We ran r2SCAN on RbTl(BH4)2 (R-3m) and found that its electrons per atom (filled shells, Rb 4p) is 6.0, its band centre from the valence band top (filled shells, Rb 4p) is -8.82 eV, its electrons per atom (filled shells, Tl 6s) is 2.0, its band centre from the valence band top (filled shells, Tl 6s) is -2.19 eV, its electrons per atom (filled shells, Tl 6p) is 0.4 and its band centre from the valence band top (filled shells, Tl 6p) is -2.85 eV.
When LaRuAsN (P4/nmm) is calculated with r2SCAN, the electrons per atom (filled shells, As 4s) is 1.3, the band centre from the Fermi level (filled shells, As 4s) is -12.09 eV, the electrons per atom (filled shells, As 4p) is 2.9, the band centre from the Fermi level (filled shells, As 4p) is -5.14 eV, the electrons per atom (filled shells, N 2p) is 4.0 and the band centre from the Fermi level (filled shells, N 2p) is -3.71 eV.
When plutonium triiodide (Cmcm) is calculated with r2SCAN+rVV10, the magnetic moment is 1.25 μB per atom.
We ran r2SCAN on Am4CmN5 (I4/m) and found that its formation energy is -1.35 eV per atom.